Computed values

VNiGe in Pnma, no. 62; r2SCAN; computed band gap: 0.00 eV
SbI in C2/m, no. 12, (100) facet; r2SCAN+rVV10; surface energy per unit area: 0.13 J/m^2